{"compound": "TiNbCo4Ag2", "space_group": "P-4m2", "method": "LDA (VWN)", "magnetic moment per atom [μB/atom]": 0.1}
{"compound": "Nb3 Si2 Sn2 Ti1", "space_group": "P-3m1, #164", "system": "P-3m1 order with 5% unlike pairs", "method": "DFT-r2SCAN", "volumetric mass density [g/cm³]": 6.742, "mean nearest-neighbor separation [Å]": 2.597, "length of lattice vector a [Å]": 3.639, "lattice parameter c [Å]": 26.63}
{"compound": "In1 Rh1 Ru1 Ti1", "space_group": "F-43m, #216", "method": "DFT-PBEsol", "K0 [GPa]": 210}
{"compound": "In5 Li1 S4 Se4", "space_group": "P-42m, #111", "method": "DFT-r2SCAN", "volume per atom [Å³/atom]": 27}
{"compound": "Sb4 Se1 Te5", "space_group": "Imm2, #44", "system": "at 3 GPa", "method": "DFT-r2SCAN", "maximum distance from Se to its first-shell neighbors [Å]": 3.081, "volume change [%]": -5.713}
{"compound": "MgTiN2", "space_group": "I-42d", "method": "MS1", "CBM effective mass [m₀]": 0.85}
{"compound": "Cu1 Hf1 Si1", "space_group": "P63/mmc, #194", "method": "optB86b-vdW", "mean density of states in a window of roughly ±0.2 eV centred on EF [states/eV per atom]": 0.375}
{"compound": "Mg1 O3 Sn2", "space_group": "Pmn21, #31", "system": "-1% biaxial strain in the (001) plane", "method": "DFT-r2SCAN", "length of lattice vector a [Å]": 3.297, "unit cell dimension b [Å]": 4.788, "lattice parameter c [Å]": 14.37, "volumetric mass density [g/cm³]": 4.535, "mean nearest-neighbor separation [Å]": 1.990, "minimum first-shell distance around Mg [Å]": 1.905}
{"compound": "GdCoPb5", "space_group": "P4/mmm", "method": "DFT-PBEsol", "volume per atom [Å³/atom]": 25}
{"compound": "K2 Mg1 S1 Se3 Zr1", "space_group": "C2/m, #12", "system": "C2/m order with 44% unlike pairs", "method": "DFT (LDA)", "remark": "doubtful: it includes the strain energy of another functional's geometry", "energy difference ΔE with respect to the Pm ordered configuration [meV atom⁻¹]": 9.903}
{"compound": "Al2 Ni5 U1", "space_group": "I4/mmm, #139", "method": "HISS", "mean density of states in a window of roughly ±0.2 eV centred on EF [states/eV per atom]": 0.228, "near-EF spin polarization [%]": 0.07, "largest local magnetic moment (spin contribution) [μB]": 1.812}
{"compound": "Ba1 Ce2 O6 Sr3", "space_group": "C2, #5", "method": "SevenNet-l3i5 (machine-learned potential)", "lowest optical phonon frequency at Γ (imaginary shown as negative) [1/cm]": 77.92}